crystal & symmetry & system & functional & remark & mean transverse normal strain [%] \\
\hline
Pd3AuSn2 & P-3m1 & +1% uniaxial strain along [1-100] & PBEsol & - & -0.413 \\
VTaCSi & R3m & +2% uniaxial strain along [0001] & PBE & - & -0.692 \\
BaSrTi2O6 & No. 123 & uniaxial strain ∥ [001]: +0.75% & PBE & - & -0.186 \\
BaMnPBi & I4/mmm & -4.5% uniaxial strain along [001] & PBE & not the ground state & 1.148 \\
HfTiNbN3 & No. 107 & uniaxial strain ∥ [110]: +1% & PBEsol & - & -0.173 \\
tetragonal BaFe2As2 & I4/mmm & +3% uniaxial strain along [110] & PBE & doubtful & -0.873 \\
Fe3PtNi & P4mm & +2.4% uniaxial strain along [001] & PBEsol & - & -0.872 \\
In3GaTeSe3 & P3m1 & +2% uniaxial strain along [11-20] & PBE+D3(BJ) & - & -0.574 \\
MgSiNSb & No. 156 & uniaxial strain ∥ [0001]: +2% & PBEsol & - & -0.271 \\
Ge3Si11 & No. 160 & uniaxial strain ∥ [0001]: +1% & PBEsol & - & -0.170 \\
Li2Mg4CoAu & No. 166 & uniaxial strain ∥ [0001]: +2.4% & PBEsol & - & -0.424 \\
Ge5Si9 & No. 160 & uniaxial strain ∥ [0001]: -1.5% & PBE & - & 0.242 \\
ordered Hf0.75Ti0.25O2 & No. 121 & uniaxial strain ∥ [110]: +1.2% & r2SCAN & - & -0.638 \\
Ni6Al7In2 & No. 146 & uniaxial strain ∥ [1-100]: -2.4% & PBE & - & 0.664 \\
ScGe2SbTe5 & No. 156 & uniaxial strain ∥ [1-100]: +0.8% & rev-vdW-DF2 & - & -0.219 \\
NbSSe & P-6m2 & +3% uniaxial strain along [0001] & PBE+D3(BJ) & - & -0.140 \\
ordered Ga0.625Al0.375N & No. 156 & uniaxial strain ∥ [1-100]: +1% & PBEsol & - & -0.243 \\
HfTaAl3C4 & No. 187 & uniaxial strain ∥ [1-100]: -0.8% & PBEsol & - & 0.218 \\
Zn4S3Se & P3m1 & +2% uniaxial strain along [0001] & LDA & - & -0.481 \\
ordered Hf0.75Zr0.25O2 & No. 121 & uniaxial strain ∥ [001]: +2% & PBEsol & - & -0.218 \\
Zr3Si3N8 & No. 166 & uniaxial strain ∥ [11-20]: +1.5% & PBEsol & - & -0.509 \\
ordered In0.5Al0.5Sb & No. 156 & uniaxial strain ∥ [11-20]: -0.75% & r2SCAN & - & 0.183 \\
ordered Mg0.5Zn0.5O & No. 156 & uniaxial strain ∥ [0001]: -0.8% & PBE & - & 0.245 \\
tetragonal CrB & No. 141 & uniaxial strain ∥ [100]: -1% & PBEsol & doubtful & 0.235 \\